Simulation summary

Calculations on a free-standing cubic (P-43m) HfO2(111) slab with 5 cation layers (at -6% biaxial strain, bare, held to its symmetry) with one-shot HSE06 on r2SCAN+rVV10 orbitals and geometries (remark: not checked against measurements; keeps its phase only while its symmetry is held; the k-mesh can miss a band edge) yield an IE (positive polar face) of 7.98 eV, an ionization energy of the negative polar surface of 8.30 eV, an E_vac − E_CBM at the positive polar face of 2.31 eV, an electron affinity (negative polarization face) of 2.63 eV and a theoretical Eg (counting any surface states) of 5.7 eV.
Calculations on Mo(C6H6)2 adsorbed on β-Si3N4(0001) surface with OH and NH densities of 6.0 and 6.0 nm⁻², respectively (supercell area of 1.50 nm²) with rev-vdW-DF2//r2SCAN+rVV10 (remark: not checked against measurements; a structure isn't fully relaxed; the slab has a lower form) yield an E_ads of the molecule (negative = bound) of -0.60 eV.
With LAK on r2SCAN geometries, we obtain for an O atom (bonded to 3 Ga and 1 Zn at 1.91 to 2.34 Å) in amorphous In-Ga-Zn oxide (In:Ga:Zn = 1:3:6) (defect-free, quenched sample 1) (remark: such values missed their lab check; a learned potential made the glass) a nuclear quadrupole coupling constant C_Q of ¹⁷O of -2.37 MHz.
Calculations on the removal of one surface atom as Ni(g) on O-covered NiAl(110) at a coverage of 4.3 O atoms/nm², starting from the clean surface (cell area 0.92 nm²) with RPBE//r2SCAN+rVV10 (remark: not checked against measurements; an upper bound) yield an energy of removal at the most favourable site found, using surface ligands where any are needed of 4.79 eV.